DFT results

r²SCAN gives orthorhombic Cd2Be2S3Se (space group Amm2, #38) (P = 10 GPa) a lowest optical phonon at the zone centre (negative if imaginary) of 38.73 cm⁻¹, a mean electronic relative permittivity of 5.724 and a long-wavelength refractive index (mean over directions) of 2.392.
PET-OMat-S (machine-learned potential) predicts that orthorhombic ZnVO3 (space group Cmcm, #63) has a volume of 14.6 Å³ per atom.
HSE gives monoclinic K2CdSnS4 (space group C2, #5) (+0.8% [010] uniaxial strain) a calculated band gap of 2.97 eV. Measurements on unstrained K2CdSnS4 (monoclinic) find a band gap of 2.2 eV.
GGA-PBEsol gives rhombohedral Hf2GaN (space group R3m, #160) a resistivity at 300 K of 21.8 μΩ cm.
r²SCAN predicts that triclinic CaTlSbBr3Cl3 (space group P1, #1) has a mean electronic relative permittivity of 3.631 and a long-wavelength refractive index (mean over directions) of 1.905.
PET-OMat-S (machine-learned potential) predicts that half-Heusler TiPtGe has a lowest optical phonon at the zone centre (negative if imaginary) of 189.7 cm⁻¹.
AM05 predicts that trigonal BaSbBiO6 (space group P312, #149) has a calculated band gap of 1.50 eV.
GGA-PBEsol predicts that tetragonal Y2ScInN4 (space group P4/mmm, #123) (-1.5% biaxial strain parallel to (001), zero out-of-plane strain) has a lowest optical phonon at the zone centre (negative if imaginary) of -196.1 cm⁻¹.
r²SCAN predicts that tetragonal LaAu2Pb2 (space group I4/mmm, #139) has an energy of formation of -0.40 eV per atom.
r²SCAN predicts that Na3LuO3 (space group Pm-3m) has a mean lattice thermal conductivity at 300 K of 13.56 W/(m K) and a mean lattice thermal conductivity at 300 K with a single isotope of each element of 13.56 W/(m K).
r²SCAN predicts that AlCoIrNi (space group Pmmm) (remark: doubtful) has a lowest optical phonon at the zone centre (negative if imaginary) of 151.4 cm⁻¹.
GGA-PBEsol gives trigonal sodium aluminum molybdate (NaAlMo2O8) (space group P-3m1, #164) an energy of formation of -2.25 eV per atom.
GGA-PBEsol predicts that KLaO2 (space group R-3m) has a mean electron mass of 0.82 electron masses.
vdW-DF-cx predicts that V2TaIr (space group P42/mmc) (remark: doubtful: it includes the strain energy of another functional's geometry) has an energy of formation of -0.42 eV per atom.
LDA predicts that orthorhombic HgZnSe2 (space group Pmc21, #26) has a lowest optical phonon at the zone centre (negative if imaginary) of 24.53 cm⁻¹.
HSE predicts that tetragonal Y3PdAg2 (space group P4/mmm, #123) has a volume of 23.3 Å³ per atom.
r²SCAN gives LiTaRuPb (space group F-43m) a calculated smallest direct gap of 1.579 eV.
r²SCAN predicts that rhombohedral Sr4GeSn (space group R-3m, #166) has a mean electron mass of 0.55 electron masses.
EAM (force field) gives orthorhombic TiPtCu2 (space group Cmcm, #63) a lowest optical phonon at the zone centre (negative if imaginary) of 55.75 cm⁻¹.
GGA-PBEsol gives rhombohedral SrAg4P2 (space group R-3m, #166) a volume of 19.0 Å³ per atom.
GGA-PBEsol predicts that triclinic ZnCuP2O7 (space group P1, #1) has a hole mass (harmonic mean over directions) of 1.308 m_e, a shear modulus (Hill average) of 43.76 GPa, a Young's modulus (Hill average) of 113.6 GPa, a largest spin moment on one atom of 0.654 μB, a Poisson's ratio (Hill average) of 0.298 and a longitudinal speed of sound in a polycrystal of 6.061 km/s.
HSE gives tetragonal Sc2NiTl (space group P4/mmm, #123) (remark: without LO-TO splitting) a top optical phonon of 249 cm⁻¹.
GGA-PBEsol gives cubic ScHfW4 (space group F-43m, #216) a lowest optical phonon at the zone centre (negative if imaginary) of 132.1 cm⁻¹, an electron-phonon coupling constant λ of 0.228 and an electrons' mean free path at 300 K of 9.535 nm.
HSE predicts that Sr2CaGaN3 (space group P4/mmm) has a calculated band gap of 0.36 eV.